Compound	Symmetry	Theory	Result
neodymium orthochromite	Pnma	r²SCAN+U+rVV10, without spin-orbit coupling, at 300 K	electron DOS mass 2.99 m₀; hole DOS mass 7.24 m₀
InTaO3	R-3	r²SCAN+rVV10	layer exfoliation energy 18.12 meV/Å^2
Ba8Cr7AsF40	P1	r²SCAN+U	density 4.80 g/cm³; signed distance to the hull of all other phases (positive above) 8 meV atom⁻¹
terbium orthotantalate (010) surface	P2/c	r2SCAN meta-GGA	γ$_{surf}$ 0.8 J m-2